Computed values

Within rev-vdW-DF2, the band of the O-H stretch of OH bonded to Si (one mode per cell) at the reacting site after the step Ge-O-H* + HfCl4 → Ge-O-HfCl3* + HCl (earlier: GeCl4 binds at O-H and loses Cl as HCl, then H2O replaces the grafted group's Cl with OH, releasing HCl (three times)) on α-cristobalite SiO2(101) with 4.9 single silanols per nm² (1.6 nm² cell) (remark: not checked against measurements; the product may have lower forms) is found to have an out-of-plane IR intensity per cell of 4.8 km/mol.
Within rev-vdW-DF2, the band of the bend of SiH bonded to three Si (2 modes per cell) at the reacting site after the step SiH3* → SiH* + H2(g) (at two bonded surface atoms (Ge-SiH3 and Ge-H)) on Si(110) with adsorbed H covering the rest of the surface (supercell cross-section 1.3 nm²) (remark: not checked against measurements; the product may have lower forms) is found to have an out-of-plane IR intensity per cell of 1.3 km/mol.
Within rev-vdW-DF2, the band of the Si-H stretch of SiH2 bonded to N and O (the higher in wavenumber of 2 such; one mode per cell) at the reacting site before the step O-SiH2(NHtBu)* + H2O → O-SiH2(OH)* + tBuNH2 (earlier: SiH2(NHtBu)2 binds at O-H and loses NHtBu as tBuNH2) on amorphous InGaZnO4 with 6.9 OH/nm² (supercell cross-section 1.2 nm²) (remark: not checked against measurements; one small patch, and a learned potential made the glass) is found to have an out-of-plane IR intensity per cell of 30 km/mol.
Within GGA-PBEsol, the band of the rock of CH3 bonded to three Mo (mixed with the symmetric Mo-C stretch of CH3 bonded to three Mo; the lower in wavenumber of 2 such; one mode per cell) at the reacting site before the step Me* → CH2* + H* (earlier: Me is adsorbed alone) on bare Mo(110) surface (supercell cross-section 1.1 nm²) (remark: not checked against measurements) is found to have an out-of-plane IR intensity per cell of 0.0 km/mol.